DFT results

We ran PET-OMat-S (machine-learned potential) on Al<sub>2</sub>Ca<sub>2</sub>MgSe<sub>6</sub> in P1, triclinic and found that its cell volume per atom is 30.6 Å^3/atom.

We ran DD-RSH-CAM on Ba<sub>3</sub>Nb<sub>2</sub>O<sub>9</sub>Sr in P-3m1, trigonal and found that its calculated lowest direct band-gap energy E<sub>dir</sub> is 5.926 eV.

When Pd3PtPb4 in Pm (on the lattice of Pd3PtSn4) is calculated with HSE06, the density of states within about 0.2 eV of the Fermi energy is 0.253 states/eV per atom.

When CaLa<sub>2</sub>Mg in Pmm2, orthorhombic is calculated with LDA, the formation energy per atom is 0.00 eV atom⁻¹.

When AlLaS<sub>2</sub> in Pm, monoclinic is calculated with PBEsol, the cell volume per atom is 21.4 Å^3/atom.

When Al3As2Sb in P31m is calculated with PBEsol (remark: without LO-TO splitting), the top zone-centre optical mode is 357 cm^-1.

We ran PBEsol on Al<sub>2</sub>AsIn<sub>2</sub>N<sub>3</sub> in Cm, monoclinic and found that its density of states within about 0.4 eV of the Fermi energy is 0.153 states/eV per atom and its max. Γ phonon freq. (computed cell) is 613.3 cm^-1.

When NiPSr<sub>2</sub> in Amm2, orthorhombic is calculated with HSE12s, the density of states within about 0.2 eV of the Fermi energy is 0.647 states/eV per atom and the average Fermi velocity is 2.894 10⁵ m/s.

We ran PBEsol on As<sub>2</sub>AuCs<sub>4</sub>Cu in C2/m, monoclinic (under 6 GPa pressure) (remark: doubtful) and found that its static dielectric constant is 13.6.

We ran rSCAN on CCdTi<sub>2</sub> MAX phase and found that its formation energy per atom is -0.67 eV atom⁻¹.

When MoN<sub>3</sub>W<sub>2</sub> in Cm, monoclinic is calculated with PET-MAD-S 1.6 (machine-learned potential), the bulk modulus is 321 GPa.

When MgNZr<sub>3</sub> in Pmmm, orthorhombic (-3.6% uniaxial deformation along [100], cell otherwise fixed) is calculated with r2SCAN, the lowest optical phonon frequency at Γ (imaginary shown as negative) is 127.8 cm^-1.

When CaGaH<sub>5</sub> in P2<sub>1</sub>, monoclinic (+1% biaxial strain parallel to (001)) is calculated with SevenNet-l3i5 (machine-learned potential), the lowest optical phonon frequency at Γ (imaginary shown as negative) is 55.26 cm^-1.

We ran r2SCAN+D3(BJ) on PbCdBr2I2 in C2/m (+3.38% shear strain between [010] and [001]) (remark: without LO-TO splitting) and found that its top zone-centre optical mode is 136 cm^-1.

We ran vdW-DF3-opt2 on Cu<sub>2</sub>HfMg in P4/mmm, tetragonal and found that its formation energy per atom is -0.12 eV atom⁻¹.

We ran PBEsol on PtNi2Zn in I-4m2 and found that its cell volume per atom is 12.2 Å^3/atom.

When hexagonal Pd2Ge in P-62m (-3% biaxial strain in the (0001) plane) is calculated with rev-vdW-DF2, the density of states within about 0.2 eV of the Fermi energy is 0.229 states/eV per atom, the strain-induced change in total energy is 9.906 meV atom⁻¹ and the direction-averaged in-plane stress σ<sub>ip</sub> (positive for tension) is -3.678 GPa.

We ran SevenNet-0 (machine-learned potential) on Pb2SnSe2Te in P-3m1 (+4.5% biaxial strain in the (10-10) plane) and found that its cell volume per atom is 32.2 Å^3/atom.

We ran r2SCAN on GeO<sub>7</sub>Sc<sub>2</sub>Si in Cm, monoclinic (-2.25% biaxial strain parallel to (001)) and found that its cell volume per atom is 11.7 Å^3/atom.

When Ni<sub>2</sub>RuW in I4/mmm, tetragonal is calculated with PBEsol, the directionally averaged resistivity–mean free path product is 9.326 10⁻¹⁶ Ω m², the ρ<sub>0λ</sub> within the basal plane is 9.682 10⁻¹⁶ Ω m², the ρ<sub>0</sub> × λ (∥ c) is 8.688 10⁻¹⁶ Ω m², the total-energy difference E − E_I-4m2 is 26.20 meV atom⁻¹, the Voigt-Reuss-Hill Poisson ratio ν<sub>VRH</sub> is 0.313 and the aggregate compressional wave velocity V<sub>P</sub> is 5.824 km s⁻¹.

We ran LDA on MgO<sub>6</sub>RuSn<sub>2</sub> in C2/m, monoclinic and found that its net spin moment is 0.04 μB/atom.

When Sb4Se4BrCl3 in P3m1 is calculated with PET-OMat-S+D3(BJ) (machine-learned potential), the G<sub>VRH</sub> is 11.47 GPa, the Young's modulus (Voigt–Reuss–Hill average) is 29.19 GPa, the elastic stiffness constant C<sub>11</sub> is 55.70 GPa, the elastic stiffness constant C<sub>12</sub> is 18.45 GPa, the elastic stiffness constant C<sub>13</sub> is 10.96 GPa and the elastic stiffness constant C<sub>33</sub> is 22.57 GPa.

When AsH in Ama2, orthorhombic is calculated with r2SCAN+D3(BJ), the lowest optical phonon frequency at Γ (imaginary shown as negative) is 50.55 cm^-1.

We ran r2SCANh on SrCaO2 in R-3m and found that its calculated lowest direct band-gap energy E<sub>dir</sub> is 4.956 eV.

We ran LDA on AuCs2Br in P4/mmm and found that its directional harmonic mean hole mass ⟨1/m<sub>h</sub>*⟩⁻¹ is 0.417 m0.

When BiNa2IO6 in Fm-3m is calculated with PBEsol, the lowest optical phonon frequency at Γ (imaginary shown as negative) is -154.6 cm^-1, the direction-averaged optical dielectric constant is 5.354, the orientationally averaged refractive index in the long-wavelength limit is 2.314 and the double refraction (n<sub>e</sub> − n<sub>o</sub>) is 0.000.

When BiO<sub>2</sub>Y<sub>2</sub> in I4/mmm, tetragonal (-2.4% biaxial strain parallel to (100)) is calculated with r2SCAN, the cell volume per atom is 19.7 Å^3/atom.

We ran PET-OMAD-S (machine-learned potential) on Pd<sub>2</sub>Si<sub>4</sub>TiZr in P4mm, tetragonal and found that its bulk modulus is 134 GPa.

We ran r2SCAN on CN<sub>3</sub>Ta<sub>4</sub> in Cmm2, orthorhombic and found that its unit cell dimension a is 5.748 Å, its unit-cell edge length b is 5.923 Å, its unit-cell edge length c is 5.132 Å, its ρ is 14.78 g cm⁻³ and its mean nearest-neighbor separation is 2.225 Å.

We ran SevenNet-0 (machine-learned potential) on Cu<sub>2</sub>LaSe<sub>4</sub>Y in P-3m1, trigonal and found that its formation energy per atom is -1.11 eV atom⁻¹.

When BaGeIn<sub>4</sub>Si<sub>2</sub> in P4/mmm, tetragonal is calculated with optB88-vdW, the calculated band gap is 0.00 eV.

We ran PBEsol on Ti6P in P-31m and found that its density of states within about 0.2 eV of the Fermi energy is 0.702 states/eV per atom, its G<sub>VRH</sub> is 55.16 GPa, its Young's modulus (Voigt–Reuss–Hill average) is 141.9 GPa, its elastic stiffness constant C<sub>11</sub> is 209.8 GPa, its elastic stiffness constant C<sub>12</sub> is 63.62 GPa and its elastic stiffness constant C<sub>13</sub> is 67.55 GPa.